Simulation summary

formula  functional  nearest-neighbour C_ads–Ru_surf distance [Å]  nearest-neighbour O_ads–Ru_surf distance [Å]  longest C-C bond length in the adsorbate [Å]  carbon–oxygen bond length in the adsorbate [Å]
CH3C(C)CC(CH3)CO adsorbed on Ru(10-11)  rev-vdW-DF2  2.03  2.10  1.50  1.37